DFT results

1. the aqueous cleavage of the Si-Ge bond of SiF3-Ge(GeH3)3 (a cluster model of SiGe) by OH⁻, 3 further explicit waters, etchant at 1 mol/L, associative path: ωB97M-V/C-PCM//B3LYP-D4 (remark: this method missed its lab check; in ωB97M-V/SMD it lies below a neighboring minimum, so is no barrier from that side) free energy of the fifth transition state (hydrogen transfer) with respect to the isolated reactants at 25 °C -70.2 kJ mol⁻¹